First-principles data

crystal, case, method, incipient Ge–Br bond distance [Å], MBO(Ge···Br) for the bond being formed
saddle point for the gas-phase WBr5 + GeH4 → WHBr4 + GeH3Br ligand-exchange reaction, via the spin-doublet route, ωB97X-D3(BJ), 2.62, 0.50